Calculated properties

[PET-OMAD-S (machine-learned potential)] tetragonal LiCsS in No. 129: Hill shear modulus = 15.82 GPa, Hill Young's modulus E_H = 38.19 GPa, single-crystal elastic constant C11 = 46.65 GPa, single-crystal elastic constant C12 = 12.38 GPa, single-crystal elastic constant C13 = 14.34 GPa, single-crystal elastic constant C33 = 26.34 GPa
[SevenNet-0 (machine-learned potential)] rhombohedral CaLiCl3 in No. 161: Hill shear modulus = 10.00 GPa, Hill Young's modulus E_H = 25.41 GPa, single-crystal elastic constant C11 = 35.58 GPa, single-crystal elastic constant C12 = 14.55 GPa, single-crystal elastic constant C13 = 9.32 GPa, single-crystal elastic constant C33 = 30.27 GPa
[DFT-PBEsol] triclinic SnCdCuAgSe2S2 in No. 1: Hill shear modulus = 18.70 GPa, Hill Young's modulus E_H = 50.98 GPa, highest phonon frequency at q = 0 for the cell used in the calculation = 304.9 cm^-1, AgCuCdSnSe4–AgCuCdSnS4 mixing energy (I-4 endmembers as reference) = 1.210 meV/atom, Poisson's ratio (Voigt–Reuss–Hill average) = 0.363, polycrystalline longitudinal sound velocity = 3.992 km/s
[PET-OMAD-S (machine-learned potential)] WTi4 in C2/m: Hill shear modulus = 43.89 GPa, Hill Young's modulus E_H = 117.7 GPa, Poisson's ratio (Voigt–Reuss–Hill average) = 0.341, polycrystalline longitudinal sound velocity = 4.859 km/s, speed of sound (shear waves, polycrystal) = 2.387 km/s, θ_D^el = 315.5 K
[DFT-PBEsol] ZnPtH6 in R-3: Hill shear modulus = 21.78 GPa, Hill Young's modulus E_H = 53.67 GPa, single-crystal elastic constant C11 = 62.43 GPa, single-crystal elastic constant C12 = 9.21 GPa, single-crystal elastic constant C13 = 16.63 GPa
[DFT-HSE06] GaAl3N2P2 in Cmm2: Hill shear modulus = 74.00 GPa, Hill Young's modulus E_H = 186.4 GPa, Poisson's ratio (Voigt–Reuss–Hill average) = 0.259, empirical Vickers hardness estimate = 11.17 GPa, polycrystalline longitudinal sound velocity = 8.253 km/s, speed of sound (shear waves, polycrystal) = 4.705 km/s
[PET-OMat-S (machine-learned potential)] tetragonal Au6PdAl in No. 139: Hill shear modulus = 15.70 GPa, Hill Young's modulus E_H = 45.31 GPa, single-crystal elastic constant C11 = 150.1 GPa, single-crystal elastic constant C12 = 137.8 GPa, single-crystal elastic constant C13 = 121.6 GPa, single-crystal elastic constant C33 = 140.7 GPa
[MACE-MPA-0 (machine-learned potential)] triclinic ordered ZnSiPSb0.5As0.5 in No. 1: Hill shear modulus = 31.91 GPa, Hill Young's modulus E_H = 83.55 GPa, highest phonon frequency at q = 0 for the cell used in the calculation = 419.5 cm^-1, ZnSiPAs–ZnSiPSb mixing energy (Cc endmembers as reference) = 10.46 meV/atom, Poisson's ratio (Voigt–Reuss–Hill average) = 0.309, polycrystalline longitudinal sound velocity = 5.256 km/s